- Σ33 (554)[1-10] symmetric tilt grain boundary in bcc Ta: PBEsol+SOC + Landauer transport (remark: the same calculation in r2SCAN missed its lab check) resistance–area product (RA) 0.624 fΩ m², mean electron reflection probability 52.3 %, Landauer conductance per unit area 0.8389 ×10¹⁵ S/m²
- Σ11 (554)/(-1-18)[1-10] asymmetric tilt grain boundary in fcc Cu: LAK + Landauer transport (remark: the same calculation in r2SCAN missed its lab check; may depend on the cell's size; the boundary changed form in its last relaxation) resistance–area product (RA) 0.158 fΩ m², mean probability of electron backscattering into the (554) grain for incidence from that grain 14.8 %, mean probability of electron backscattering into the (-1-18) grain for incidence from that grain 15.1 %, Landauer conductance per unit area 0.9497 ×10¹⁵ S/m²
- bcc Mo(110)/Mo(110) interface with 3.6 × 10¹⁴ O atoms/cm² between the two sides, listed from the bottom up, close-packed rows parallel: r2SCAN + Landauer transport (remark: this method missed its lab check on sharp joins of pure metals; an idealized interface) resistance–area product (RA) 0.379 fΩ m², mean electron reflection probability 30.5 %, Landauer conductance per unit area 0.8044 ×10¹⁵ S/m²
- Σ33 (441)[1-10] symmetric tilt grain boundary in fcc Ir: PBEsol + Landauer transport (remark: the same calculation in r2SCAN missed its lab check; may include another fault beside the boundary) resistance–area product (RA) 0.634 fΩ m², mean electron reflection probability 56.1 %, Landauer conductance per unit area 0.8852 ×10¹⁵ S/m²
- bcc W(110)/W(110) interface with 3.5 × 10¹⁴ N atoms/cm² between the two sides, listed from the bottom up, close-packed rows parallel: PBEsol + Landauer transport (remark: the same calculation in r2SCAN missed its lab check on sharp joins of pure metals; an idealized interface) resistance–area product (RA) 0.620 fΩ m², mean electron reflection probability 35.6 %, Landauer conductance per unit area 0.5734 ×10¹⁵ S/m²
- Σ43 (335)[1-10] symmetric tilt grain boundary in CsCl-type RuAl: r2SCAN + Landauer transport (remark: this method missed its lab check on pure metals' clean boundaries) resistance–area product (RA) 0.825 fΩ m², mean electron reflection probability 53.2 %, Landauer conductance per unit area 0.6455 ×10¹⁵ S/m²
- intrinsic stacking fault on (1 1 1) with displacement vector 1/6[1 1 -2] in fcc Al: PBEsol + Landauer transport (remark: the same calculation in r2SCAN missed its lab check) resistance–area product (RA) 0.106 fΩ m², mean electron reflection probability 13.5 %, Landauer conductance per unit area 1.275 ×10¹⁵ S/m²